DFT results

Iron diffusing by the vacancy mechanism in Ru₂Al₃ in No. 139 (on Ru's site, paired with a vacancy of Ru) was studied in PBEsol on r2SCAN geometries (remark: the same calculation in r2SCAN missed its lab check; an upper bound), where its diffusion activation energy at constant vacancy concentration equals 2.95 eV.